{"compound": "first intermediate in the aqueous cleavage of the Si-O bond of Si(OSiH3)(OH)2-OSiH3 (a cluster model of SiO2) by acid hydrolysis with H3O⁺", "system": "4 further explicit waters, etchant at 1 mol/L, associative path; at this point: adduct", "method": "ωB97M-V/SMD//B3LYP-D4", "Si–O(leaving group) Wiberg bond index": 0.60, "IAO-derived charge of the silicon center [e]": 1.89, "IAO atomic charge on the departing O atom [e]": -1.01}
{"compound": "transition state 2 of the aqueous-phase Si(OH)F2-OSiH3 + HF reaction (Si–O scission, cluster model of SiO2)", "system": "4 further explicit waters, etchant at 1 mol/L, associative path; at this point: Si-O breaks and H transfer", "method": "ωB97M-V/SMD//B3LYP-D4", "Si–O(leaving group) Wiberg bond index": 0.14, "IAO-derived charge of the silicon center [e]": 2.08, "IAO atomic charge on the departing O atom [e]": -0.90}